First-principles data

SmScO3 [Pnma, #62]; r2SCAN meta-GGA; lattice thermal conductivity along a at 300 K by the Boltzmann equation in r2SCAN: 4.47 W/(m K); lattice thermal conductivity along b at 300 K by the Boltzmann equation in r2SCAN: 4.15 W/(m K); lattice thermal conductivity along c at 300 K by the Boltzmann equation in r2SCAN: 4.94 W/(m K); free path beyond which half of the heat is carried at 300 K by the Boltzmann equation in r2SCAN: 62.3 nm; mean lattice thermal conductivity with one isotope of each element at 300 K by the Boltzmann equation in r2SCAN: 4.58 W/(m K); share of the heat-carrying phonons' scattering that is by four-phonon collisions at 300 K by the Boltzmann equation in r2SCAN: 13.0 %
Li5ErO4 [P2/c, #13]; r2SCAN meta-GGA; density: 4.66 g/cm³; energy above competing phases: 32 meV/atom
PtGaIrTeS2 [P21, #4]; HSE06 hybrid DFT; net moment: 0.00 μB/atom
PbHfV2O8 [P-1, #2], temperature: 300; Boltzmann equation in PET-MAD, on a structure that the potential relaxed and DFT didn't; mean lattice thermal conductivity at 300 K by the Boltzmann equation in a learned potential: 1.63 W/(m K); lattice thermal conductivity in its best direction at 300 K by the Boltzmann equation in a learned potential: 1.90 W/(m K); lattice thermal conductivity in its worst direction at 300 K by the Boltzmann equation in a learned potential: 1.42 W/(m K); ratio of the best direction's lattice thermal conductivity to the worst's at 300 K by the Boltzmann equation in a learned potential: 1.34; mean lattice thermal conductivity with one isotope of each element at 300 K by the Boltzmann equation in a learned potential: 1.63 W/(m K); mean width of the phonons, as a share of their frequency, at 300 K by the Boltzmann equation in a learned potential: 3.29 %
GeSi [Pnma, #62]; HSE06 with spin-orbit coupling where it matters, over all directions; mean electron mass: 0.25 m_e
Fe4Co3IrAl5Si3 [R3m]; DFT (PBEsol); density: 7.57 g/cm³; energy above competing phases: 44 meV/atom; states at Fermi level: 0.17 per eV per atom
rhombohedral Sb2Te3 [R-3m, #166]; rev-vdW-DF2; density: 6.35 g/cm³; energy above competing phases: -30 meV/atom; states at Fermi level: 0.00 per eV per atom; vs experiment: density = 6.44 g/cm³ (tetradymite)
RaNbO3 [P63/mmc]; r2SCAN meta-GGA; contrast of the reflectance between polarisations at 633 nm: 6 points
Cs2HfGe3O9 [P212121], (010) surface; r2SCAN meta-GGA; ionization energy: 4.73 eV
MgTe [R-3m], temperature: 900, bands: hse06, carriers: electrons, doping: 19; phonons at Γ and the response to a field (r2SCAN+rVV10); static permittivity, as AMSET was given it: 18.4; polar phonon's effective energy: 32 meV
Tl4Si2Te5Se [P21, #4], temperature: 600, bands: hse06, carriers: electrons, doping: 19; perturbation theory (r2SCAN); electronic permittivity, as AMSET was given it: 11.4
spinel ZnFe2O4 [Fd-3m], element: Fe; PBEsol+U+V (U and V by linear response); band gap by PBEsol+U+V: 2.26 eV; vs experiment: band gap = 1.92 eV (spinel)
CdIn [R-3m, #166]; DFT-LDA; net moment: 0.00 μB/atom
Pt2VO6 [C2/m]; r2SCAN+U; shear modulus: 63 GPa; Young's modulus: 171 GPa
Nb2BN [Cmcm], spin-orbit: if heavy; r2SCAN meta-GGA; logarithmic mean energy of the phonons that couple in r2SCAN, with any correction for spin-orbit coupling: 24.7 meV; London penetration depth without defects in r2SCAN, with any correction for spin-orbit coupling: 52 nm; coherence length without defects in r2SCAN, with any correction for spin-orbit coupling: 149 nm; spread of the superconducting gap over the Fermi surface in r2SCAN, with any correction for spin-orbit coupling: 233 %; product of λ and the phonons' mean square energy in r2SCAN, with any correction for spin-orbit coupling: 726 meV²
Y3BiO6 [R-3, #148]; HSE06 hybrid DFT; energy of formation: -2.98 eV/atom
Cs5TlSc2(BO3)4 [P1, #1]; r2SCAN meta-GGA; calculated least direct gap: 4.01 eV
Sm2GeO5 [Pnma, #62]; HSE06 hybrid DFT (remark: 4f levels left out); calculated least direct gap: 5.52 eV
Cs2LiTaO4 [Pca21, #29]; HSE06, on the structure from r2SCANh, of the electrons alone, at long wavelengths; refractive index in HSE06: 1.702; birefringence in HSE06: 0.003
TiSnO4 [P-421m, #113]; HSE06 hybrid DFT; volume: 11.2 Å³/atom
ErPd5As [P4/mmm, #123]; anisotropic Eliashberg theory in r2SCAN; superconducting temperature by anisotropic Eliashberg theory in r2SCAN: 0.0 K
RbVCl6 [C2/c, #15]; r2SCAN meta-GGA; electronic permittivity by r2SCAN: 5.46
YNb3O6 [P6322]; r2SCAN meta-GGA; bulk modulus: 176 GPa
Ag2BeSiS4 [I-4]; HSE06 hybrid DFT; calculated band gap: 3.38 eV